First-principles data

[r2SCAN] heavily doped InGaZnO₄ (R3m) in which 1.4×10²¹ bromine atoms per cm³ replace 2.78% of the oxygen atoms, crystal with Ga and Zn in separate layers, periodic array of neutral dopants, site beside 1 Ga and 3 Zn, at the undoped r2SCAN lattice, a competing form, moved to the site beside 1 Zn and 3 In, site symmetry m (remark: not checked against measurements): energy relative to the preferred form with site symmetry m = 0.64 eV, mean NN distance d_NN of Br = 2.526 Å, shortest Br nearest-neighbor distance = 2.271 Å, maximum nearest-neighbor (NN) distance d_max of Br = 2.616 Å, off-centre displacement of bromine = 0.27 Å
[r2SCAN] Ta-doped MgZnO₂ (Pmc2₁), 6.25% Ta_Zn, 1.3×10²¹ cm⁻³, ordered alloy, periodic array of neutral dopants, at the undoped r2SCAN lattice, second-lowest competing form, site symmetry m (remark: not checked against measurements): energy relative to the preferred form with site symmetry m = 0.22 eV, mean NN distance d_NN of Ta = 1.940 Å, shortest Ta nearest-neighbor distance = 1.872 Å, maximum nearest-neighbor (NN) distance d_max of Ta = 2.003 Å, off-centre displacement of tantalum = 0.13 Å